DFT results

* substrate-free Hf<sub>0.5</sub>Zr<sub>0.5</sub>O<sub>2</sub> film 5 cation layers thick, cut parallel to the (111) plane of the monoclinic P21/c crystal, Hf and Zr on alternating planes, each surface covered with 2 H<sub>2</sub>O per 49 Å² cell: one-shot HSE06 on r²SCAN+rVV10 orbitals and geometries (remark: the same calculation in r2SCAN+rVV10 missed its lab check) surface energy (mean of both faces, relative to the crystal and free H2O at 0 K) 0.36 J/m², energy change from the bare film (per H2O taken up, negative if favorable) -1.422 eV
* gaseous HNCO, name: isocyanic acid: binary-encounter-Bethe (BEB) theory on Hartree-Fock orbitals with an ωB97M-V threshold (remark: not checked against measurements) electron energy at the peak of the ionization cross section 94 eV
* gas-phase dissociation Sn(iPr)(NMe2)2⁻ → Sn(NMe2)2 + iPr⁻: ωB97M-V//ωB97X-D3(BJ) (remark: not checked against measurements) dissociation energy at 0 K 2.97 eV
* the gas-phase dissociative electron attachment e⁻ + InH2F → InHF⁻ + H: ωB97M-V//ωB97X-D3(BJ) (remark: not checked against measurements) thermochemical threshold energy at 0 K 0.97 eV
* Me2NNH2 adsorbed on hydroxylated α-Al2O3(0001), with 15.3 bridging OH per nm², adsorbed as the whole molecule, 0.73 per square nanometre: r²SCAN+rVV10 (remark: not checked against measurements) adsorption energy (negative if bound) -0.86 eV
* Σ17 (530) boundary between NaCl-type MgO grains tilted symmetrically about [001]: DFT (PBEsol) (remark: not checked against measurements; a lower structure may exist) work of separation 1.32 J/m²
* amorphous In-Ga-Zn oxide (In:Ga:Zn = 10:1:1), Zn atom (bonded to 4 O; 3.92 Å from the defect) at interstitial H (charge -1; as H on metal; nearest metals In at 1.8 Å, In at 2.1 Å, Ga at 2.9 Å, In at 3.6 Å and In at 3.7 Å): LAK on r²SCAN geometries (remark: such values missed their lab check; a learned potential made the glass; usually not the lowest form at this charge) quadrupole coupling C_Q of ⁶⁷Zn -18.6 MHz
* carbon [Fd-3m], (111)[11-2] shear with a fixed superimposed hydrostatic pressure of 8 GPa, other stresses relaxed to their hydrostatic values, stress and strain in excess of the hydrostatic preload: r2SCAN meta-GGA strain normal to the plane (at 1.4% shear strain) 0.0 %, strain normal to the plane (at 3.5% shear strain) 0.1 %, strain normal to the plane (at 7% shear strain) 0.2 %, strain normal to the plane (at 10.5% shear strain) 0.4 %, strain normal to the plane (at 14% shear strain) 0.7 %, strain normal to the plane (at 17.5% shear strain) 1.1 %
* amorphous In-Ga-Zn oxide (In:Ga:Zn = 2:2:1), In atom (bonded to 5 O at 2.08 to 2.15 Å), defect-free, quenched sample 8: r²SCAN with semicore states (remark: such values missed their lab check, which had only other elements; a learned potential made the glass) quadrupole coupling C_Q of ¹¹⁵In -123 MHz
* N DB with two Si back bonds near the Si<sub>4</sub>O<sub>5</sub>N<sub>2</sub>/(001) Si interface, within non-crystalline Si<sub>4</sub>O<sub>5</sub>N<sub>2</sub>, 3.7 Å from interface no. 2: HSE06 hybrid DFT (remark: one site in one model; one charge is only metastable; this method missed its lab check) transition level above valence band of Si (0/-1) -0.05 eV
* rutile tin(IV) oxide [P4<sub>2</sub>/mnm], substitutional Hf on the Sn site, neutral charge state: DFT (PBEsol) distance from Hf to O (the 4 nearest O) 2.07 Å, stretching force constant between Hf and O (the 4 nearest O) 6.3 eV/Å², distance from Hf to O (the 5th to 6th nearest O) 2.07 Å, stretching force constant between Hf and O (the 5th to 6th nearest O) 5.7 eV/Å²
* Mo(N(CH3)2)2 adsorbed on Mo(111): rev-vdW-DF2 (remark: this method missed its lab check) formation energy (against Mo(s), CH4(g), NH3(g) and H2(g)) 0.95 eV
* α-cristobalite SiO<sub>2</sub>(101) surface with a coverage of 4.9 F/nm², etch step (*O)SiF3 + CHF3(g) → *OCHF2 + SiF4(g) (CHF3 breaking the last Si-O back bond; once the site has reacted with 2 HF), lateral cell size: 1.63 nm²: r²SCAN+rVV10 length of the new O-C bond in the product 1.36 Å
* beta-Si3N4 [P63/m], C on N's site next to a vacancy of N, in its lowest form at each charge: HSE06 hybrid DFT (remark: not checked against measurements) transition level above valence band (0/-1) 3.51 eV, pressure coefficient of the transition level's height above the valence band (0/-1) 1 meV/GPa, pressure coefficient of the transition level's depth below the conduction band (0/-1) 13 meV/GPa
* gaseous CoH, name: cobalt monohydride: ωB97M-V//ωB97X-D3(BJ) (remark: not checked against measurements) vertical ionization energy 8.06 eV, adiabatic ionization energy 8.07 eV, vertical electron affinity 0.46 eV
* Ru(CH<sub>3</sub>)_ads → Ru_ads + CH<sub>3</sub>_ads on ruthenium (0001): RPBE//rev-vdW-DF2 activation barrier from the adsorbed reactant 0.86 eV